{"compound": "hydroxylated ZrO₂(1̄11) in the monoclinic phase, with 4.5 bridging OH/nm²", "system": "reaction O-H* + Ru(EtCp)(NC4H4) → O-Ru(EtCp)* + pyrrole (Ru(EtCp)(NC4H4) = (ethylcyclopentadienyl)(pyrrolyl)ruthenium), lateral cell area: 1.33 nm²", "method": "rev-vdW-DF2//r²SCAN+rVV10", "remark": "not checked against measurements", "reaction energy before product desorption, relative to the separated reactants [eV]": -0.85, "reaction energy including product desorption, relative to the separated reactants [eV]": 0.12, "net reaction energy with reactants and products at infinite separation and the surface annealed [eV]": 0.01, "desorption energy of the gaseous by-product [eV]": 0.97}
{"compound": "α-cristobalite SiO₂(101) with a single-silanol density of 4.9 nm⁻²", "system": "band of the O-H stretch of weakly hydrogen-bonded OH bonded to Si (one mode per cell) at the reacting site before the step O-H* + GaMe3 → O-GaMe2* + CH4, lateral cell size 1.6 nm²", "method": "rev-vdW-DF2", "remark": "not checked against measurements", "IIR per cell (E ⊥ surface) [km/mol]": 17}
{"compound": "gaseous RhOI2", "system": "name: diiodooxorhodium", "method": "ωB97X-D3(BJ)", "r(Rh-O) [angstrom]": 1.629, "Rh–I distance (center to ligand) [angstrom]": 2.480, "I-Rh-I bond angle [°]": 113, "∠I–Rh–O [°]": 124}
{"compound": "perovskite (SrTiO₃)_8 cell with Al occupying 1 and Ta occupying 1 of the Ti positions", "system": "unstressed, most stable arrangement identified, Pm space group", "method": "r²SCAN+rVV10", "remark": "not checked against measurements", "effective coordination number of Ti": 5.9, "largest deviation of Ti from its ideal lattice site [angstrom]": 0.08, "average Ta–ligand bond length [angstrom]": 1.971, "min. Ta bond length [angstrom]": 1.964, "effective coordination number of Ta": 6, "largest deviation of Ta from its ideal lattice site [angstrom]": 0.01}
{"compound": "GaInZnO₄", "space_group": "No. 160", "system": "Na substitutional on Ga, ordered structure, charge state -2, phonon-carrier scattering neglected, defect concentration 1×10²⁰ cm⁻³, directionally averaged", "method": "PBEsol (partly with r²SCAN force constants) + T-matrix and Boltzmann transport", "remark": "the same calculation in r2SCAN missed its lab check on dopants that give free carriers; the defect's scattering is probably a little low; the real, disordered material conducts heat much less well", "lattice thermal conductivity κL at room temperature including only the force-constant perturbation of the defect [W m⁻¹ K⁻¹]": 19.1}
{"compound": "single Ru-for-Al substitution 4.4 Å under the mixed Al–Ir termination of IrAl(110)", "method": "rev-vdW-DF2", "remark": "this method missed its lab check on pure metals", "E_f(Ru_Al) with respect to solid Ru and Al [eV]": 4.08}
{"compound": "Ne–Fe pair (neutral atoms, isolated)", "system": "lowest-energy electronic state found", "method": "scalar-relativistic r²SCAN", "energy gap between the two lowest electronic configurations found at 0.25 Å [eV]": 0.21, "energy gap between the two lowest electronic configurations found at 0.3 Å [eV]": 0.87, "energy gap between the two lowest electronic configurations found at 0.6 Å [eV]": 0.42, "energy gap between the two lowest electronic configurations found at 0.7 Å [eV]": 0.26, "energy gap between the two lowest electronic configurations found at 0.8 Å [eV]": 0.78, "energy gap between the two lowest electronic configurations found at 1 Å [eV]": 0.99}
{"compound": "clean TiN(100)", "system": "reaction Mo(PhEt)2 → C16H19Mo* + H* (by C-H scission, on the surface's metal atoms; Mo(PhEt)2 = bis(ethylbenzene)molybdenum) at a full inhibitor layer of butylphosphonic acid (bound by BuPO3H2 → PC4H10O3* + ½ H2; 5.6 per nm²), 1.78 nm² periodic slab, gas held at 10 Pa", "method": "transition-state theory on rev-vdW-DF2//r²SCAN+rVV10", "remark": "not checked against measurements; a surface atom is drawn up, over an unknown barrier; from a constrained structure, not a true saddle; its electronic state is in doubt; with estimated vibrations", "Arrhenius Ea of the reaction from the adsorbed state at 250 °C [eV]": 8.61, "common logarithm of the forward reaction rate coefficient (per second, from the adsorbed state) at 250 °C": -70.1, "log10 of the reactive sticking coefficient at 250 °C": -85.1}
{"compound": "single Fe atom on freestanding 1T-SnS₂ monolayer with two S vacancies at nearest sites on opposite faces", "method": "r²SCAN+rVV10", "remark": "this method missed its lab check; a lower state that displaces an atom of the sheet isn't counted", "binding energy at the global-minimum site with respect to the free atom, positive if bound [eV]": 4.23, "ΔE at the most stable site vs. bulk Fe [eV]": 0.66, "energy of the most strongly bound site measured from the adatom state on the pristine sheet [eV]": -0.57}
{"compound": "one molybdenum atom on an unsupported 1H-phase NbS₂ monolayer with one sulfur vacancy on the upper side", "method": "r²SCAN+rVV10 on rev-vdW-DF2 geometries", "remark": "this method missed its lab check; noisy, as this method makes the sheet falsely magnetic", "binding energy at the global-minimum site with respect to the free atom, positive if bound [eV]": 4.56, "saddle-point energy for permeation relative to the free atom [eV]": -2.46, "energy of the most strongly bound site measured from the adatom state on the pristine sheet [eV]": -0.39, "energy at the top of the pass-through path measured from the adatom state on the pristine monolayer [eV]": 1.71}
{"compound": "a-InGaZnO (In:Ga:Zn = 2:1:2)", "system": "O atom (bonded to 1 In and 3 Zn; 3.21 Å from the defect) at an O vacancy holding two H (charge 0; as two H on metals; the missing O was bonded to 1 In, 1 Ga and 2 Zn; nearest metals Zn at 2.0 Å, Zn at 2.0 Å, Ga at 2.5 Å, In at 2.8 Å and Zn at 3.1 Å)", "method": "HSE06 on r²SCAN geometries", "remark": "such values missed their lab check; a learned potential made the glass; includes a lasting rearrangement of the glass", "¹⁷O quadrupole coupling C_Q (eQV_zz/h) [MHz]": -2.51}
{"compound": "the aqueous conversion of [Cu(CN)(H2O)3] (tetrahedral, singlet, ligand bound by 1 C) to [Cu(CN)(H2O)2] (trigonal planar, singlet, ligand bound by 1 C)", "system": "balanced by liquid water; ligand, in any protonation state: cyanide", "method": "ωB97M-V/SMD//B3LYP-D4 with 12 explicit outer waters and a learned potential's vibrations", "remark": "not checked against measurements; unsure by about 10 kJ/mol", "standard Gibbs energy change (ΔG°, 25 °C) [kJ/mol]": 9.0}
{"compound": "free-standing (110) slab of polar orthorhombic (Pca21) HfO₂ with 8 cation layers", "system": "polar axis along c, 2 H₂O adsorbed on each surface per 36 Å² cell", "method": "one-shot HSE06 on r²SCAN+rVV10 orbitals and geometries", "remark": "not checked against measurements; sensitive to the arrangement of H; the k-mesh can miss a band edge", "two-surface average ionization energy (IE) [eV]": 7.56, "electron affinity averaged over both surfaces [eV]": 1.23, "calculated band gap (counting any surface states) [eV]": 6.34}
{"compound": "the gas-phase ion-pair formation e⁻ + GaCl2(OPh) → GaCl(OPh)⁺ (rearranged) + Cl⁻ + e⁻", "method": "ωB97M-V//ωB97X-D3(BJ)", "remark": "not checked against measurements", "reaction threshold energy from thermochemistry at 0 K [eV]": 7.94}
{"compound": "H adatom overlayer on Al/Rh-terminated RhAl(110)", "system": "simulation cell of 1.01 nm² in the surface plane", "method": "rev-vdW-DF2", "Φ at 15.8 adsorbates per nm² [eV]": 4.32, "mean net charge per adsorbate from Bader analysis, coverage 15.8 per nm² [e]": -0.31, "Φ at 17.8 adsorbates per nm² [eV]": 4.52, "mean net charge per adsorbate from Bader analysis, coverage 17.8 per nm² [e]": -0.30, "Φ at 21.8 adsorbates per nm² [eV]": 4.94, "mean net charge per adsorbate from Bader analysis, coverage 21.8 per nm² [e]": -0.31}
{"compound": "fragmentation of adsorbed CCHCHCHC into CHCHC and CHC adspecies on Si-terminated TaSi₂(101̄2)", "method": "rev-vdW-DF2", "remark": "the surface itself rearranges", "length of the breaking C-C bond at the TS [angstrom]": 2.08, "abs(ν_imag) at the TS, rigid slab [cm⁻¹]": 294, "transition-state net Bader charge of the adsorbate [e]": -3.95, "ZPE correction to the forward barrier [eV]": -0.08}
{"compound": "excess Ni atom in non-crystalline CaMgSi₂O₆", "system": "charge +2, Fermi level at the gap centre, ⟨lowest-energy site⟩ averaged over the simulation cells", "method": "r²SCAN+rVV10 on r²SCAN geometries", "remark": "not checked against measurements; a learned potential made the glass", "heat of solution relative to bulk Ni [eV]": 1.39, "incorporation energy relative to an isolated Ni atom [eV]": -3.46}
{"compound": "the gas-phase dissociative electron attachment e⁻ + SiMe2F → SiMe2⁻ + F", "method": "B2GP-PLYP-D3(BJ)//ωB97X-D3(BJ)", "remark": "not checked against measurements", "reaction threshold energy from thermochemistry at 0 K [eV]": 5.14}
{"compound": "amorphous In-Ga oxide (In:Ga = 2:1)", "system": "hydroxyl's H at interstitial H (charge -1; with two electrons trapped on metals)", "method": "r2SCAN", "remark": "such values missed their lab check, which had only other elements; a learned potential made the glass; some sites may ionize in a larger cell; some sites aren't minima in HSE06; some sites include a lasting rearrangement of the glass; most sites are probably less stable than at charge +1", "arithmetic mean of the ²H C_Q magnitudes at 8 sites [MHz]": 0.215, "²H C_Q magnitude (min. of 8 sites) [MHz]": 0.156, "highest absolute value of C_Q(²H) across 8 sites [MHz]": 0.296, "²H NQCC (C_Q) magnitude scatter (1σ, N = 8 sites) [MHz]": 0.055}
{"compound": "the aqueous cleavage of the Si-H bond of Si(OH)3-H by F⁻", "system": "3 further explicit waters, etchant at 1 mol/L, associative path", "method": "LC-ωPBE-D3(BJ)/SMD//B3LYP-D4", "remark": "this method missed its lab check", "G(reactant complex) − G(separated reactants) at 25 °C [kJ/mol]": 14.1, "relative Gibbs energy of TS1 (Si-F formation, 25 °C, separated reactants taken as zero) [kJ/mol]": 45.1, "free-energy difference at 25 °C (first intermediate, an adduct, minus separated reactants) [kJ/mol]": 37.0, "G_rel(TS2) at 25 °C (Si–H bond rupture, isolated reactants = 0) [kJ/mol]": 83.2, "G(INT2) − G(separated reactants) at 25 °C (bond broken, new group on the center) [kJ/mol]": 59.2, "Gibbs free energy of the product complex relative to the separated reactants at 25 °C [kJ/mol]": -50.1}
{"compound": "polar Pca2₁ phase of ZrO₂ with 9.38 cat.% Ti", "system": "unstressed, disorder represented by a single Zr₂₉Ti₃O₆₄ quasirandom cell", "method": "HSE06", "remark": "not checked against measurements", "calculated band gap (counting any defect levels) [eV]": 4.87}
{"compound": "gaseous SiI(OMe)3", "system": "name: iodotrimethoxysilane", "method": "r²SCAN-D4//ωB97X-D3(BJ)", "remark": "not checked against measurements; the ion is at best metastable", "adiabatic electron affinity EA_ad [eV]": 0.11, "VDE of the anion [eV]": 2.09}
{"compound": "(111) face of bare copper", "system": "ordered monolayer of the carboxylic acid C13H26O2 (R-COOH → RCOO* + ½ H2, R = dodecyl), areal density 3.64 nm⁻², 1-molecule supercell", "method": "BEEF-vdW on rev-vdW-DF2 geometries", "remark": "not checked against measurements", "per-molecule reaction energy ΔEr (from the uncoated surface and gaseous reactant, ΔEr < 0 favorable) [eV]": -1.22, "bare-substrate work function [eV]": 4.99}
{"compound": "clean RuAl(110)", "system": "Al atom (bonded to O and 2 C, and to 2 Ru of the surface) of intact adsorbed AlMe2(OiPr), surface coverage 1.00 nm⁻²", "method": "PBEsol ΔSCF on r²SCAN+rVV10 geometries", "remark": "its lab check passed, but had no case like this; at best metastable, as a reacted form is lower", "Al 2p3/2 relative binding energy (substrate line set to zero) [eV]": 1.00}
{"compound": "aqueous complex formation ([Cu(H₂O)₆]^2+ + C₅H₅N = [Cu(C₅H₅N)(H₂O)₄]^2+ + 2 H₂O)", "system": "ligand, in any protonation state: pyridine", "method": "LC-ωPBE-D3(BJ)/SMD//B3LYP-D4 with no outer waters", "remark": "the same calculation in ωB97M-V/SMD missed its lab check; the method's mean absolute error on like measurements is 8.8 log units", "log10 of the complex formation constant at 25 °C": 7.2}
{"compound": "Si–C cleavage reaction of Si(OH)₃-CH₂SiH₃ (a cluster modeling SiC or SiCO) with HF in water", "system": "dissociative mechanism, 4 additional explicit waters, etchant concentration 1 mol/L", "method": "ωB97M-V/SMD//B3LYP-D4", "remark": "this method missed its lab check", "Eel(reactant complex) − Eel(separated reactants) [kJ/mol]": -44.7, "electronic energy of the first transition state relative to the separated reactants (Si-C breaks and 2 H transfers) [kJ/mol]": 106.0, "electronic energy of the intermediate relative to the separated reactants (with the bond broken and nothing in its place) [kJ/mol]": 72.2, "electronic energy of the second transition state relative to the separated reactants (Si-F forms and 2 H transfers) [kJ/mol]": 82.6, "electronic energy of the post-reaction complex with respect to the separated reactants [kJ/mol]": -142.4}
{"compound": "the gas-phase dissociative electron attachment e⁻ + Pd(allyl)(NH2) → Pd(allyl)⁻ (rearranged) + NH2", "method": "PBE0-D3(BJ)//ωB97X-D3(BJ)", "remark": "not checked against measurements", "reaction threshold energy from thermochemistry at 0 K [eV]": 1.94}
{"compound": "SiI₃CH₃(ads) on NbSi₂(101̄2) with Si termination", "method": "detailed balance with unit sticking on rev-vdW-DF2", "remark": "this method missed its lab check on binding energies; an adsorbed state has a lower form, perhaps behind a barrier", "log10 of the desorption rate constant in s⁻¹ at 200 °C": 9.7, "log10 of the desorption rate constant in s⁻¹ at 300 °C": 11.0, "log10 of the desorption rate constant in s⁻¹ at 400 °C": 11.8}
{"compound": "MFM capacitor at V = 0 (film: Pca21 ZrO₂ (001), both electrodes: Pd (111))", "system": "8 cation layers thick, fcc Pd strained to match the film, abrupt interfaces, single domain, polarization referenced to cubic fluorite", "method": "r²SCAN+rVV10", "remark": "this method missed its lab check; the electrode is strained by up to 5.9%; includes any change in the interface's bonding", "ferroelectric modulation of the electron barrier height (polarisation away from minus towards the electrode) [eV]": -0.34, "Φn(P away from electrode) − Φn(P toward electrode), scaled to a thick film [eV]": -0.30, "effective interfacial screening length [angstrom]": -0.024}
{"compound": "gas-phase reaction MoOCl4 + Si(O)(OSiH3)2 → MoO(OSiCl(OSiH3)2)Cl3", "system": "second reactant: a molecular model of a silanone, which is an Si=O; surface modeled: silica", "method": "ωB97X-D3(BJ)", "remark": "the new group bends back onto the metal, which a surface may not allow", "reaction entropy ΔSr (298 K, 1 bar) [J/(mol K)]": -190.0, "ZPE contribution to the enthalpy of reaction [kJ/mol]": 7.1}
{"compound": "an isolated pair of neutral Mo and Ru atoms", "system": "lowest electronic state found, spin-unrestricted", "method": "scalar-relativistic r²SCAN", "net number of unpaired spins at a separation of 0.3 Å": 2, "net number of unpaired spins at a separation of 0.35 Å": 2, "net number of unpaired spins at a separation of 0.6 Å": 4, "net number of unpaired spins at a separation of 0.7 Å": 4, "net number of unpaired spins at a separation of 0.8 Å": 2, "net number of unpaired spins at a separation of 0.9 Å": 2}
{"compound": "amorphous In-Ga-Zn oxide (In:Ga:Zn = 2:1:1)", "system": "Ga atom (bonded to 4 O; 3.99 Å from the defect) at an O vacancy holding one H (charge +1; as H on metal; the missing O was bonded to 2 In and 1 Ga; nearest metals In at 2.1 Å, In at 2.1 Å, Ga at 2.8 Å, Zn at 3.7 Å and Ga at 3.9 Å)", "method": "r2SCAN", "remark": "such values missed their lab check; a learned potential made the glass; includes a lasting rearrangement of the glass", "C_Q(⁷¹Ga) [MHz]": 23.8, "electric field gradient asymmetry parameter": 0.65}